SrPt2Ga2 (I4/mmm) by DFT-r2SCAN => states at Fermi level with spin-orbit coupling 0.45 per eV per atom
Al1 S5 Sn1 Sr2 (Cmc2₁) by DFT-r2SCAN => states at Fermi level with spin-orbit coupling 0.30 per eV per atom
As2 Au1 Ba2 Rh1 (P-6m2) by r2SCAN+rVV10 => states at Fermi level with spin-orbit coupling 0.48 per eV per atom
Mn1 Np1 S6 Sr2 (P2₁/c) by DFT-r2SCAN => states at Fermi level with spin-orbit coupling 0.04 per eV per atom